CoFe3Mn2 in No. 123, at 5 GPa
functional: DFT (PBEsol)
remark: doubtful; without LO-TO splitting
top optical phonon: 289 cm-1

ordered Sn0.5Ge0.25Si0.25 in No. 25
functional: DFT (PBEsol)
volume: 27.6 Å³/atom